DFT results

compound & space group & system & theory & computed band gap [eV] \\
\hline
intermetallic HfMn$_{6}$Sn$_{6}$ & P6/mmm, hexagonal & non-spin-polarized & DFT (PBE) & 0.00 \\